Simulation summary

Compound & Space group & Case & Functional & Remark & Result \\
\hline
Sb in place of one Co atom 0.7 Å below the Si-terminated CoSi2(111) surface & - & Sb relaxes off the site & RPBE on rescaled rev-vdW-DF2 geometries & the same calculation in rev-vdW-DF2 missed its lab check on pure metals; the thin clean slab is slightly more stable with its upper planes slid & formation energy of substitutional Sb on the Co site relative to SbH$_3$(g) − 3/2 H$_2$(g) and ferromagnetic Co(s) 0.02 eV \\
wurtzite AlN with Ca on 12.5% of the cation sites and Hf on 12.5% of the cation sites & - & stress-free, one quasi-random Al36Ca6Hf6N48 cell, single domain & HSE06 hybrid DFT & the same calculation in r2SCAN+rVV10 missed its lab check & piezo coefficient d33 12.9 pm/V; piezo coefficient d31 -4.9 pm/V; piezo coefficient d15 -2.9 pm/V; effective piezoelectric coefficient d33,f of a clamped film along c 8.10 pm/V \\
bare Si(100) p(2x2) slab with tilted dimers & - & one impact of a neutral 25 eV Ar atom, incident along the normal, on a line that passes 1.31 Å from Si 0.7 Å below the top and 0.90 Å from Si 1.4 Å below the top, slab at 0 K, at the moment of the greatest force on the projectile & r2SCAN+rVV10 on r2SCAN geometries & not checked against measurements; one trajectory, not a mean & potential energy referenced to the undisturbed surface and a distant projectile 10.31 eV \\
zinc-blende GeSi & - & point defect Ni$_{\mathrm{i}}$, ordered model, charge q = 0 & DFT (PBEsol) & - & distance between Ni and its 3 nearest Si neighbours 2.31 Å; distance between Ni and its 3 nearest Ge neighbours 2.46 Å; separation between nickel and its 4th closest neighboring silicon atom 3.17 Å \\
In3AlAs4 & P-43m & Fe on In's site, an ordered alloy & r2SCAN+rVV10 & - & number of unpaired spins in charge state 0 5; number of unpaired spins in charge state -1 4; m$_{loc}$(Fe), q = 0, PAW-sphere projection 3.60 μB; m$_{loc}$(Fe), q = -1, PAW-sphere projection 3.29 μB \\
self-trapped holes (a peroxide at charge +2) in amorphous In-Ga-Zn oxide (In:Ga:Zn = 4:1:1) & - & on atoms within a few Å of an O site at the top of the valence band, originally bonded to Zn at 1.92 Å, Zn at 1.92 Å, In at 2.04 Å & HISS & a learned potential made the glass; not checked against measurements, and a related check on crystals missed; a single hole may be bound too weakly; one site in one model; includes a lasting rearrangement of the glass & (2+/1+) charge transition level below the CBM 1.27 eV; (1+/0) charge transition level below the CBM 2.05 eV; (2+/1+) charge transition level above the VBM 1.99 eV; (1+/0) charge transition level above the VBM 1.21 eV \\
m-hafnium oxide & - & point defect Bi$_{\mathrm{Hf}}$, spin-polarized, total moment 0 μB at charge state +1 and 1 μB at charge state 0 & r2SCAN meta-GGA & one charge is never the lowest (negative U); the host also self-traps holes; such barriers missed their lab check, and real ones can be far lower & classical hole capture barrier at charge 0 from the configuration coordinate diagram 0.08 eV; Marcus activation energy for hole capture by the defect in charge state 0 0.05 eV \\
reaction tmm* → CH2C(CH)CH2* + H* on Ru/Si-terminated CsCl-type RuSi(110) & - & tmm: trimethylenemethane & rev-vdW-DF2 & this method missed its lab check & E$_a$ from the adsorbed reactant 1.08 eV \\
zirconium diboride & P6/mmm, no. 191 & AlB$_2$-type, (0001)[2-1-10] shear, other stress components relaxed & r2SCAN meta-GGA & - & strain along the plane normal under 21% shear 5.6 % \\
Al-doped m-ZrO$_2$ (space group P21/c), 6.25 cat.% Al, with 1.56% compensating and 1.56% uncompensated vacancies on the O sites & - & cell and ions relaxed to zero stress, single Zr$_{30}$Al$_2$O$_{62}$ SQS cell & DFT (PBEsol) & not checked against measurements & short lattice constant of the pseudocubic cell 5.126 Å; pseudocubic lattice parameter b$_{pc}$, with a$_{pc}$ ≤ b$_{pc}$ ≤ c$_{pc}$ 5.172 Å; largest of the three pseudocubic cell lengths 5.282 Å \\
sixfold-coordinated site on GaF$_3$(01-12) & - & ligand transfer F* + AlCl(CH3)2 → Cl* + AlF(CH3)2, which hands Cl to a top Ga atom (originally bonded to 6 F), 2.01 nm² supercell & r2SCAN+rVV10 & not checked against measurements & initial-state adsorption energy E$_{ads}$ (negative values indicate binding) -2.52 eV; energy of the separated products relative to the separated reactants -0.43 eV; final-state energy before desorption, relative to the separated reactants -3.09 eV; reaction energy of the product desorption step 2.66 eV \\
a-InGaZnO$_4$ (cooling rate 270 K/ps) & - & O atom (bonded to 1 In, 1 Ga and 1 Zn at 1.84 to 2.07 Å), pristine, quenched model 2 & r2SCAN meta-GGA & such values missed their lab check; a learned potential made the glass & ¹⁷O C_Q 3.22 MHz; quadrupole asymmetry parameter η 0.42 \\
substitutional nitrogen impurity (N_O) in amorphous In-Ga-Zn-O of composition In:Ga:Zn = 3:1:1 & - & charge -1, as a nitride ion, with N bonded to Zn at 1.91 Å, Zn at 1.97 Å, Zn at 2.00 Å, In at 2.06 Å & r2SCAN meta-GGA & a learned potential made the glass; in a larger cell the conduction band may take its electrons & highest local vibrational mode frequency of the defect (harmonic, frozen host) 673 cm^-1; net atomic charge of that N from Bader analysis -1.46 e \\
gas-phase reaction CH3NH2 → CH2NH2 + H & - & - & ωB97M-V//PBE0-D3(BJ) & not checked against measurements & ΔH$_{rxn}$ at 298 K 383.6 kJ/mol \\
Si$_2$H$_6$ adsorbed on Ir(111)-(2×2)-O with 0.25 ML O in fcc hollows & - & coverage 0.98 per nm², reacted: split into SiOH (with O from the surface, on Ir), 4 × H (on Ir) and SiH (on Ir and O), 4 Si-H and 1 Si-Si bonds opened & r2SCAN+rVV10 & some Bader basins are ill defined & QTAIM net charge on the adsorbate's original atoms 3.52 e \\
polar o-phase (Pca21) Hf$_{0.5}$Zr$_{0.5}$O$_2$ (111) layer between two grounded Pt (111) contacts & - & 6 cation layers thick, ordered alloy, fcc Pt strained to match the film, abrupt interfaces, single domain, polarization relative to cubic fluorite & TASK on r2SCAN+rVV10 geometries & the same calculation in HSE06 missed its lab check; an electrode reconstructed & n-type SBH (polarization away from the interface) 2.86 eV; electron injection barrier at the electrode to which the polarization points 2.86 eV; p-type Schottky barrier with polarisation pointing away from the interface 2.45 eV; hole injection barrier at the electrode to which the polarization points 2.46 eV \\
reaction 1/2 [RuCl2(CO)3]2(g) + HCHO(g) → Ru(s) + 4 CO(g) + 2 HCl(g) & - & - & ωB97M(2) with measured sublimation enthalpies & the same calculation in ωB97M-V missed its lab check & heat of reaction at 298 K (ΔH) 2.51 eV \\
indium zinc oxide (amorphous, 1 In per 1 Zn) & - & O atom (bonded to 1 In and 3 Zn at 1.91 to 2.32 Å), pristine, quenched model 1 & r2SCAN meta-GGA & such values missed their lab check; a learned potential made the glass & ¹⁷O C_Q 3.49 MHz; quadrupole asymmetry parameter η 0.81 \\
amorphous SiO$_2$ film surface with an areal OH density of 4.1/nm² & - & reaction [C4H9O3P]H* + HfCp(NMe2)3 → [C4H9O3P]Hf(C5H5)(NMe2)2* + HNMe2 (HfCp(NMe2)3 = (cyclopentadienyl)tris(dimethylamido)hafnium) at a full inhibitor layer of butylphosphonic acid (bound by BuPO3H2 + OH* → PC4H10O3* + H2O; 3.4 per nm²), 10 Pa gas pressure, 1.45 nm² cell & transition-state theory on optB88-vdW//r2SCAN+rVV10 & not checked against measurements; from a constrained structure, not a true saddle; one patch of a glass that a learned potential made; the slab has a lower form; the top may be a constrained point on the way into the layer; with estimated vibrations & log10 of the net turnover frequency in s⁻¹ at 150 °C, neglecting competing reactions 0.9; log10 of the net turnover frequency in s⁻¹ at 250 °C, neglecting competing reactions -0.3; log10 of the net turnover frequency in s⁻¹ at 350 °C, neglecting competing reactions -1.0 \\
a 5-atom Ni cluster on bare tetragonal W2N(001), of the β-Mo2N type & - & lowest form found, unreacted with the surface & DFT (PBEsol) & the same calculation in r2SCAN+rVV10 missed its lab check; rests on an intact structure that is metastable against reacting with the surface; the surface is metastable, as it has a lower form & E$_b$ = [n E$_{adatom}$/slab − E$_{cluster}$/slab − (n − 1) E$_{slab}$]/n 0.03 eV; detachment energy of one atom to an isolated adatom 0.24 eV; per-atom energy with the bulk metal as zero 0.19 eV; per-atom atomisation energy of the adsorbed cluster into gas-phase atoms, leaving the clean slab 5.27 eV; fragmentation energy into adsorbed clusters of 3 and 2 atoms 0.56 eV \\
single Sn atom on suspended graphene with a hexavacancy (one C6 ring missing) whose 6 rim atoms are each saturated with one H & - & - & HSE06+rVV10 on r2SCAN+rVV10 geometries & the same calculation in r2SCAN+rVV10 missed its lab check & E$_{ads}$ at the most favorable site, referenced to the isolated atom, positive for binding 1.32 eV; relative energy of the permeation transition state (reference: isolated atom) 0.51 eV; most favorable site energy, adatom on the perfect sheet as reference -0.86 eV; energy at the top of the pass-through path measured from the adatom state on the pristine monolayer 0.96 eV \\
a (001) superlattice of rutile TiO2 and HfO2 & - & 1 and 1 cation planes in turn, stress-free, space group Cmm2, the ideal rutile cell's axes a ≤ b & DFT (PBEsol) & not checked against measurements; the cell is polar, so this may be a frozen ferroelectric's response; its symmetry isn't settled; undoped rutile TiO2 comes out much too soft & point-charge polarization with formal ionic charges 22.5 μC/cm2 \\
SiH$_2$N(C(CH$_3$)(NCH(CH$_3$)$_2$))(CH(CH$_3$)$_2$) surface species on (100)-oriented, Co/Si-terminated CoSi & - & - & rev-vdW-DF2 & - & shortest N–Co bond length between adsorbate and surface 1.98 Å; shortest N–Si bond length between adsorbate and surface 2.03 Å; shortest Si–Co bond length between adsorbate and surface 2.19 Å; shortest Si(adsorbate)–Si(surface) bond length 2.73 Å; length of the longest C-C bond within the adsorbed species 1.53 Å; length of the longest C-N bond within the adsorbed species 1.54 Å \\
reactant complex of the gas-phase reaction Hf(CH3O)3Cp + Si(OH)(CH3)(OSiH3)2 → Hf(OSi(CH3)(OSiH3)2)(CH3O)3 + CpH & - & singlet; second reactant: a molecular model of a silanol beside a methyl; surface modeled: a low-k organosilicate & PBE0-D3(BJ)//ωB97X-D3(BJ) & not checked against measurements & enthalpy relative to the separated reactants at 298 K -52.1 kJ/mol \\